Computed values

We ran LDA on CrNbN2 (space group R-3m) and found that its total magnetic moment per atom is 0.46 μB/atom. When elpasolite FeNaRb2F6 is calculated with HSE06, the total magnetic moment per atom is 0.50 μB/atom. When Li4Cr3ZnO8 (space group R-3m) is calculated with PBE+U, the total magnetic moment per atom is 0.50 μB/atom. When cubic FeO (ferrous oxide) (space group Fm-3m) (+1% biaxial strain parallel to (001), zero out-of-plane strain) is calculated with LAK, the total magnetic moment per atom is 2.00 μB/atom. When tetragonal cesium cobalt bromide Cs3CoBr5 (space group I4/mcm) (+2% (001) biaxial strain) is calculated with rSCAN, the total magnetic moment per atom is 0.33 μB/atom. When cubic rubidium chromium fluoride Rb3CrF6 (space group Fm-3m) is calculated with PBE+U, the total magnetic moment per atom is 0.30 μB/atom. When tetragonal SRO (space group I4/mcm) is calculated with PBE+rVV10L, the total magnetic moment per atom is 0.35 μB/atom. Experiment gives SrRuO3 (GdFeO3-type orthorhombic perovskite, Pnma) a saturation moment per atom of 0.32 μB (approximate). When monoclinic cobalt hafnium tantalum oxide CoHfTa2O8 (space group P2) is calculated with r2SCAN, the total magnetic moment per atom is 0.25 μB/atom.